- clinopyroxene zinc metasilicate (C2/c, #15), Na_i: the study of a defect (r²SCAN, against HSE06's band edges, with one trapped carrier's self-interaction removed) defect formation energy E_f (E_F at midgap, most favorable chemical potentials) 0.59 eV, sodium interstitial defect formation energy relative to the pure element, with the Fermi level at midgap -0.98 eV
- CdRb2Br2F2 (I4/mmm, #139): r²SCAN+rVV10 bulk modulus B 30 GPa